Calculated properties

Ba<sub>2</sub>CuBiO<sub>6</sub> (space group I4/mmm), point defect Cd<sub>Cu</sub>, substituted fraction x = 1/4
functional: WC
remark: doubtful
net magnetic moment of the simulation cell (spin only): 0.000 μB
highest spin moment of any atom: 0.000 μB